formula & space group & theory & volume per atom [Å³/atom] \\
\hline
GeSb$_{2}$STe$_{3}$ & R3m & DFT-LDA & 27.5 \\
Zr$_{2}$SnPtS$_{8}$ & C2/m & SevenNet-0+D3(BJ) (machine-learned potential) & 20.6 \\
ordered In$_{0.25}$Ga$_{0.75}$Sb & R3m & PET-MAD-S 1.6 (machine-learned potential) & 30.4 \\
AgPb$_{3}$ & Fm-3m & SevenNet-l3i5 (machine-learned potential) & 28.4 \\